First-principles data

Calculations on a Zr dopant on a La site (ZrLa) in barium lanthanum silver sulfide Ba₂LaAg₅S₆ (C2/m, no. 12) with r2SCAN with HSE06 band edges (remark: further charges may be stable) yield an emission FWHM at 300 K for hole capture in charge state 0 of 0.35 eV.
With DFT (r2SCAN), we obtain for the (001) surface of CuAuAl4 (P4/mmm) (ending in half a plane of Au over 2 Al) a mean tensile surface stress (τ_11 + τ_22)/2 of 0.0 N/m.
With DFT (r2SCAN), we obtain for the (001) face of yttrium nickel silicide YNiSi₃ (Cmmm, no. 65) (top layer NiSi₂, then YSi) a vacuum work function of 5.2 eV.
Calculations on the (001) face of C₂CuN₂S₂ (P-1, no. 2) (top layer S, then C, from the bulk band edges) with hybrid DFT (HSE06) yield an electron affinity of 4.7 eV.
With hybrid DFT (HSE06), we obtain for the (100) face of pyrite-type MgO₂ (top layer O, then Mg, from the bulk band edges) a valence band maximum below the vacuum level of 7.1 eV.
Calculations on the (111) face of B₂BaGa₂O₇ (Cmcm, no. 63) (top layer a half-occupied layer of O, then GaB, O, O, a half-occupied layer of O and BO, from the bulk band edges) with DFT (r2SCAN) yield an electron affinity of 2.9 eV.
With r2SCAN with HSE06 band edges, we obtain for Sr vacancy in Ba3SrO4 (Cmmm) (remark: further charges may be stable) a zero-phonon line energy E_ZPL for capture of an electron by the defect with charge -1 of 2.47 eV, a relaxation energy E_rel (electron capture, initial charge -1) of 0.79 eV, an avg. phonon energy (e⁻ capture at q = -1) of 41 meV, a lower-bound estimate of the Huang–Rhys parameter S for electron trapping in charge state -1 of 19.0, a classical NMP barrier (e⁻ capture, initial charge state -1) of 0.90 eV and an emission peak energy for radiative electron capture in charge state -1 of 1.69 eV.
Calculations on a Ti dopant on an Al site (TiAl) in Al₂CaO₆Si (Cc, no. 9) (crystallographic site 4a located at 0.3, 0.4, 0.97) with r2SCAN with HSE06 band edges (remark: further charges may be stable) yield a (0/+1) thermodynamic transition level above the valence band edge of 5.12 eV, a (0/+1) thermodynamic transition level below the conduction band edge of 1.52 eV, a (-2/0) thermodynamic transition level above the valence band edge of 6.02 eV and a (-2/0) thermodynamic transition level below the conduction band edge of 0.62 eV.
Calculations on a configurationally random alloy of CdₓGe₁₋ₓSe (x = 0.932) (P6₃mc, no. 186) with hybrid DFT (HSE06) yield a calculated SOC-corrected band gap of 1.02 eV.
With r2SCAN with HSE06 band edges, we obtain for a Ba dopant on a Rb site (BaRb) in rubidium sodium aluminum fluoride Rb₂NaAl₆F₂₁ (C2, no. 5) (in the growth regime where the defect forms most readily) (remark: further charges may be stable; By its imaginary polar vibration the perfect crystal would distort at 0 K, and these numbers are for the undistorted form) a defect formation energy at the valence band maximum (q = +1) of -6.37 eV and a defect formation energy at the valence band maximum (q = 0) of 1.94 eV.
Calculations on a vanadium dopant on a Mg site in ordered Mg₀.₅Cd₀.₅GeAs₂ (I-4, no. 82) with r2SCAN+rVV10 with HSE06 band edges (remark: further charges may be stable) yield a (0/+1) thermodynamic transition level above the valence band edge of 0.61 eV and a (0/+1) thermodynamic transition level below the conduction band edge of 0.50 eV.
Calculations on kotulskite (PdTe) (P63/mmc) with DFT (r2SCAN) yield a density of states at the Fermi level with spin-orbit coupling of 0.55 per eV per atom.